Computed values

C7H8N4Te [P21]
functional: HSE06+D3
V/N: 11.2 A^3/atom

Hf2Co3Ga [R-3m]
functional: PBEsol
density of electronic states g(E) within roughly 0.2 eV on either side of the Fermi level: 0.858 states/eV per atom

L12 FePd3
functional: PBEsol+DMFT
largest long-lived d-shell local moment in the paramagnetic state: 2.991 μB
largest unscreened (instantaneous) d-shell local moment: 3.100 μB

SrBi2S4 [R-3m]
functional: MACE-MPA-0+D3(BJ) (machine-learned potential)
E_form: -0.99 eV atom⁻¹

SrSnO3 [Imma], -2% biaxial strain in the (100) plane
functional: PBEsol
energy at which optical absorption first reaches 10 per micrometre: 3.479 eV
reflectance at 589 nm: 14.04 %
n at 589 nm: 2.198
extinction coefficient κ (λ = 589 nm): 0.000
n at 193 nm: 2.607
extinction coefficient κ (λ = 193 nm): 0.644

SrTe3 [P-421m]
functional: LDA
E_form: -0.83 eV atom⁻¹

CrCo3S4 [P-43m], -1% biaxial strain in the (001) plane
functional: r2SCAN
remark: doubtful: the average over energy may be far from the value at the Fermi level itself, and can even change the other way
density of electronic states g(E) within roughly 0.2 eV on either side of the Fermi level: 0.810 states/eV per atom

ZrTe3 [Cmcm], at 4.5 gigapascals
functional: revTPSS
density of electronic states g(E) within roughly 0.2 eV on either side of the Fermi level: 0.284 states/eV per atom

SbNO [I212121], -4.5% uniaxial strain along [001]
functional: HLE17
average electron effective mass: 0.70 m_e

Zn8S5Se2Te [P3m1]
functional: HSE06
E_form: -0.85 eV atom⁻¹

V3GaO8 [Cm], AFM, alternating (010) planes
functional: r2SCAN
V/N: 11.3 A^3/atom

ZrGeO4 [Cmmm]
functional: LDA
average electron effective mass: 0.38 m_e

Ge4H11NO2Te [Pmn21]
functional: PBE0-1/3+SOC
calculated band gap Eg: 5.08 eV

C3H9ISn [P21/m], at 4.5 gigapascals
functional: r2SCAN+D3(BJ)
density: 3.404 g/cm³
average nearest-neighbour interatomic distance: 1.280 Å
relative volume variation: -25.13 %

NaCoRhF6 [P312]
functional: r2SCAN
density: 4.312 g/cm³
average nearest-neighbour interatomic distance: 2.030 Å
cell parameter a: 5.289 Å
c lattice constant: 4.750 Å
mean bond length between the Na site and its 6 nearest neighbours: 2.286 Å

SrPdZnAsSb [P4/nmm]
functional: PBEsol+DMFT
largest long-lived d-shell local moment in the paramagnetic state: 0.020 μB
largest unscreened (instantaneous) d-shell local moment: 0.635 μB
quasiparticle mass renormalization: 1.011

W2Ir3Ru3 [P-3m1], using the Nb2Ir3Ru3 cell parameters
functional: PBEsol
C33: 646.6 GPa
C44: 177.3 GPa
VRH Poisson's ratio: 0.240
isotropic aggregate VP: 5.738 km s⁻¹
polycrystalline transverse sound velocity: 3.354 km s⁻¹
Debye temperature from elastic constants: 454.6 K

SrGeOSe2 [P212121]
functional: r2SCAN+rVV10
E_form: -1.66 eV atom⁻¹

V5MnCo4 [P4/mmm]
functional: PBEsol
magnetization M: 0.71 μ_B/atom

MnNiV2O7 [C2], uniaxial strain ε = -3% along [001]
functional: PBEsol+DMFT
remark: not the ground state
largest long-lived d-shell local moment in the paramagnetic state: 4.777 μB
largest unscreened (instantaneous) d-shell local moment: 4.800 μB

Ba2WCuO6 [I4/mmm], under biaxial strain of +2% in the (001) plane
functional: WC
remark: doubtful: the run may have ended in a false, metastable or unconverged electronic or spin state
magnetization M: 0.00 μ_B/atom

Fr2ZnCdAs2 [P-6m2], under biaxial strain of +1% in the (0001) plane
functional: r2SCAN+D4+SOC
strain energy Es: 1.999 meV atom⁻¹
average in-plane normal stress (+ tensile, − compressive): 0.939 GPa

TiMo8 [I4/mmm]
functional: PBEsol
density of electronic states g(E) within roughly 0.2 eV on either side of the Fermi level: 0.535 states/eV per atom
GH: 114.8 GPa
VRH Young's modulus: 300.2 GPa
C11: 457.1 GPa
C12: 158.2 GPa
C13: 158.5 GPa

Gd2C [R-3m], -1% uniaxial strain along [0001]
functional: MACE-MPA-0 (machine-learned potential)
V/N: 23.5 A^3/atom